Simulation summary

α-cristobalite SiO2(101) surface with 4.9 single silanol groups per nm², band of the antisymmetric C-H stretch of CH3 bonded to N (the higher in wavenumber of 2 such; 3 modes per cell) at the reacting site after the step O-SiMe3* + ZrCp(NMe2)3 → O-Zr(C5H5)(NMe2)2* + SiMe3(NMe2) (earlier: SiMe3(NMe2) binds at O-H and loses NMe2 as HNMe2), 1.6 nm² supercell / rev-vdW-DF2 (remark: the product may have lower forms) / mean internuclear distance r of the bonds taking part in the stretch 1.101 angstrom
amorphous oxide of In and Ga in the atomic ratio 3:1, In atom (with a share of the trapped electrons; neighbours O at 2.18, 2.24, 2.29 and 2.33 Å; nearest metal In at 3.00 Å; 2.67 Å from the defect) at an O vacancy holding one H (charge -1; as H on metal; the missing O was bonded to 3 In and 1 Ga; nearest metals In at 2.1 Å, In at 2.2 Å, Ga at 2.5 Å, In at 2.7 Å and In at 3.6 Å) / r²SCAN ΔSCF (remark: not checked against measurements; a learned potential made the glass; it may ionize in a larger cell; metals trap two of the electrons, and in HSE06 such forms are almost never as stable as charge +1; without the cell's charged background, about 0.2 eV higher per unit of positive charge) / indium 3d core-level binding energy minus its mean value in the film without defects -0.64 eV
wurtzite Zn0.67Mg0.33O with germanium substituted on 4.17% of cation sites and a compensating cation-vacancy concentration of 4.17% of cation sites, zero pressure, one Zn28Mg16Ge2O48 SQS / r²SCAN+rVV10 / density 4.634 g/cm3 / effective polar optical phonon frequency in the plane normal to c 422 1/cm / effective polar-mode frequency along the c-axis 378 1/cm
the gas-phase dissociative ionization e⁻ + GaCl2(NiPr2) → GaCl(NiPr2) + Cl⁺ + 2 e⁻ / PBE0-D3(BJ)//ωB97X-D3(BJ) (remark: not checked against measurements) / thermodynamic threshold energy at 0 K 17.26 eV
a shorted capacitor of polar (Pca21) ZrO2 (001) between Cr(110) electrodes, 8 cation planes thick, bcc Cr strained to fit the film, abrupt single-domain model, polarization counted from cubic fluorite, planes counted from the interface that the polarization points away from / r²SCAN+rVV10 (remark: not checked against measurements) / electronic density of states D(E_F) in cation layer 1 0.11 per eV per cation / electronic density of states D(E_F) in cation layer 2 0.0075 per eV per cation / electronic density of states D(E_F) in cation layer 3 0.00043 per eV per cation / electronic density of states D(E_F) in cation layer 4 4.6e-05 per eV per cation / electronic density of states D(E_F) in cation layer 5 8.3e-05 per eV per cation / electronic density of states D(E_F) in cation layer 6 0.0011 per eV per cation
W self-diffusion along the coincidence interface of W(001) with TiN(001), 8:9 heterointerface supercell, azimuthal angle 45°, misfit strain of -0.2% and -0.2% accommodated in TiN / DFT-r2SCAN (remark: this method missed its lab check; an idealized interface; may depend on the cell's width) / activation energy in the easiest direction minus the bulk value -2.13 eV
ZrCl4(ads) on bare β-phase Si3N4(10-10), coverage 0.76 per nm², reacted: split into ZrCl2 (on N and Si) and 2 × Cl (on Si), 2 Zr-Cl bonds opened / r²SCAN+rVV10 (remark: not checked against measurements; other products may be lower) / adsorption energy of the reacted state relative to the gas-phase molecule (negative if exothermic) -6.75 eV
reconstructed hydroxylated tetragonal SrTiO3(001) with SrO termination, μ2-OH bridging two Sr plus lattice OH, after substitution of 5.0 OH/nm² by Br, reaction OH(surface) + 1/2 Br2(g) → Br(surface) + 1/2 O2(g) + 1/2 H2(g), surface unit cell of 1.21 nm² / RPBE//r²SCAN+rVV10 (remark: not checked against measurements; a rebuilt layer, which a real surface needn't reach) / mean energy change of the reaction on going from zero to this coverage 1.04 eV
cyclo[CH2CH2CH2CH2CH2]/ScSi(010), Sc/Si termination, axes c < a < b / rev-vdW-DF2 (remark: this method missed its lab check on binding energies) / adsorption Gibbs free energy ΔG_ads(T, p) at T = 200 °C and p = 10 Pa, harmonic approximation 0.69 eV / adsorption Gibbs free energy ΔG_ads(T, p) at T = 300 °C and p = 10 Pa, harmonic approximation 0.94 eV / adsorption Gibbs free energy ΔG_ads(T, p) at T = 400 °C and p = 10 Pa, harmonic approximation 1.19 eV
niobium silicide NbSi2 (P6222), antimony-on-silicon substitution (SbSi) / PBEsol on r²SCAN geometries (remark: not checked against measurements) / heat of solution of antimony (references: bulk Sb and bulk Si) 1.51 eV
reaction Rh(hfac)(CO)2* → Rh(CO)2* + hfac* on Rh(111) precovered with 7.6 O per nm², 1.57 nm² cell, hfac: hexafluoroacetylacetonate / r²SCAN+rVV10//rev-vdW-DF2 (remark: the same calculation in rev-vdW-DF2 missed its lab check on clean surfaces' barriers; the layer rearranges into a higher form than its reference, and a lower one may exist; the layer has a lower arrangement that the search missed; the barrier may be too high, as the path starts above the reactants' lowest state; the search may have missed a lower arrangement of the layer; the slab's lower magnetic state isn't used) / E_a from the adsorbed reactant 2.52 eV
rhombohedral Sb2Te3 (R-3m), potassium-on-antimony substitution (KSb) / DFT-HSE06 (remark: a further charge may be stable; this method missed its lab check) / max. stable charge state q 0.00 e / lowest stable charge state q -2 e
polar orthorhombic (Pca21) HfO2 with Sc on 12.5% of the cation sites and compensating vacancies on 3.12% of the O sites, (111) film at 0% biaxial strain, one quasi-random Hf28Sc4O62 cell, uniform polarization reversal with the polar and spacer layers swapping roles / DFT-PBEsol (remark: the same calculation in r2SCAN+rVV10 missed its lab check; real films switch at far lower fields) / intrinsic coercive field from the maximum slope of the switching path, forward 11.3 MV/cm / intrinsic E_c from the steepest slope of the path (backward) 11.8 MV/cm
interstitial O in amorphous Ga-Zn oxide (Ga:Zn = 2:1), mean over 3 sites with 1 Ga + 3 Zn around the defect's anion, Fermi level at the conduction band minimum, against ½O2 / DFT-HSE06 (remark: a learned potential made the glass; not checked against measurements, and a related check on crystals missed) / E_f (q = -2) -2.16 eV
a-Na2Si2O5, one triplet O2 molecule, at one cell's bottleneck, in a ring of 2 Na, 5 Si and 7 O atoms, centred 2.02 Å from the nearest atom of the undisturbed glass, closest contact O to O 2.37 Å / r²SCAN on r²SCAN+rVV10 geometries (remark: not checked against measurements; a learned potential made the glass; bonds of the glass change; the search can miss sites where the gas takes an electron or reacts; a lower path may be missing) / E_TS − E_gas for permeation (TS: highest point of the easiest path through the glass, gas: free-gas reference state) 1.81 eV / energy barrier for diffusion along the easiest path through the glass (highest point minus lowest-energy site) 1.81 eV
monoclinic HfO2 (P21/c), pair made of a barium-on-hafnium substitution and a tungsten-on-hafnium substitution (BaHf–WHf), charge -1, spin 1/2, about C1 symmetry, nucleus: Hf with 7 O at 2.06 to 2.23 Å, 3.85 Å from the atom with the most spin / r²SCAN on HSE06 geometries / Voronoi spin population of the atom 0.010 electrons